Computed values

compound  system  functional  remark  absolute off-diagonal component of the surface stress tensor, with one axis along the 5.06 Å cell edge [N/m]
slab model of the orthorhombic Pca21 Hf₀.₅Zr₀.₅O₂ (010) surface (free-standing, 6 cation layers)  polar axis c, Hf and Zr in alternate planes, with 4 H2O taken up on each face per 27 Å² cell  r2SCAN+rVV10  not checked against measurements  0.14